First-principles data

formula; space group; system; functional; formation energy from the elements [eV/atom]
FePrSi3; I4mm, tetragonal; without spin polarization; r2SCAN; -0.45